DFT-LDA gives titanium at the hafnium position (8-fold site) in Hf<sub>5</sub>GaSn<sub>3</sub> in P6<sub>3</sub>/mcm, No. 193 (1/20 substitution) (remark: doubtful: it includes the strain energy of another functional's geometry) a substitution energy E<sub>sub</sub> of 0.05 eV.
GGA-PBE predicts that a 2D form of ZrSnS<sub>2</sub>Se<sub>2</sub> has a conduction band minimum below the vacuum level of 6.17 eV.
GGA-PBE predicts that gallium at the silicon position in tetragonal tungsten disilicide (1/18 substitution) has an a-axis lattice constant of 3.230 Å, a lattice parameter c of 7.908 Å, an average distance from the impurity site to the 10 nearest atoms of 2.660 Å and a per-atom volume change ΔV/V<sub>0</sub> of 0.695 %.
GGA-PBEsol gives In2Al2BAs5 in Cm a mean atomic volume of 22.6 A^3/atom.